DFT results

| Formula | Case | Functional | Remark | out-of-plane IR intensity per cell [km/mol] |
|---|---|---|---|---|
| amorphous SiO2 with a surface OH density of 4.1 nm⁻² | band of the umbrella of CH3 bonded to N (2 modes per cell) at the reacting site before the step (O)2Hf(NEtMe)2* + H2O → (O)2Hf(NEtMe)(OH)* + HNEtMe (earlier: Hf(NEtMe)4 binds at O-H and loses NEtMe as HNEtMe, then the grafted group loses NEtMe as HNEtMe to another O-H), supercell cross-section 1.5 nm² | r²SCAN+rVV10 | not checked against measurements; one small patch, and a learned potential made the glass | 1.3 |